First-principles data

Compound, Symmetry, Case, Theory, Remark, Energy of substitution [eV]
W2MoGe2Si4, "Fmm2, orthorhombic", "Ti-for-W substitution (Ti_W) (next to 2 Ge and 8 Si), site fraction 1/6", r²SCAN+SOC, doubtful: it includes the strain energy of another functional's geometry, -0.5
AgLiTcCl6, R3, "Ni substituting for Li, 1 in 4", MACE-MPA-0 (machine-learned potential), -, 2.9
nitratine (NaNO3), R-3c, "Zn substituting for Na, 1 in 8", PBE+D3, doubtful: it includes the strain energy of another functional's geometry, 3.0
V3Co2NiSi3, "P3m1, trigonal", "Zn-for-Ni substitution (Zn_Ni), site fraction 1/4", MACE-MPA-0 (machine-learned potential), -, 1.6
Sn5GeSi10, P2, "Mg substituting for Sn (site 2 of 4), 1 in 10", SevenNet-0 (machine-learned potential), -, 0.7
Ni3S4, "I4_1/amd, tetragonal", "Co-for-Ni substitution (Co_Ni) (6-fold site), site fraction 1/12", DFT-PBEsol, -, -0.5
WN, "P6_3/mmc, hexagonal", "Sb-for-W substitution (Sb_W) (site 2 of 2), site fraction 1/16", SevenNet-0 (machine-learned potential), -, 2.7
ScSbTe3, -, "Pb substituting for Sc in a sheet, 1 in 4", DFT-PBE, doubtful: it includes the strain energy of another functional's geometry, 2.7